{"compound": "Hf-site Ge in O-enriched Mo(110)/m-HfO₂(010)/Mo(110) (+5.6 O/nm²)", "system": "2.8 Å off the electrode's outermost plane at interface 1, site: 7 O, 9.4×10¹³ per cm²", "method": "GGA-PBEsol", "remark": "one site in one model; includes another atom's leaving its site; another form of the defect shifts it differently; only its sign was checked against measurements", "change in n-type Schottky barrier height, ΔSBH_n (positive with rising EWF) [eV]": 0.33}
{"compound": "C interstitial in a stack of amorphous HfO₂ between two TiN(001) electrodes", "system": "defect density = 8.6×10¹³ cm⁻², located in the electrode's outer plane at interface 1", "method": "GGA-PBEsol", "remark": "one site in one model; only its sign was checked against measurements", "change in n-type Schottky barrier height, ΔSBH_n (positive with rising EWF) [eV]": 0.15}